Calculated properties

| Compound | System | Functional | Remark | Shortest distance from N to the nearest N [Å] | Shortest distance from N to the nearest W [Å] | Shortest distance from N to the nearest Ru [Å] | Shortest distance from W to the nearest W [Å] | Shortest distance from W to the nearest Ru [Å] | Shortest distance from Ru to the nearest Ru [Å] |
|---|---|---|---|---|---|---|---|---|---|
| structurally amorphous Ru72W18N10 | structure obtained by quenching the liquid | GGA-PBEsol | a learned potential made the glass | 2.47 | 1.95 | 1.92 | 2.60 | 2.43 | 2.39 |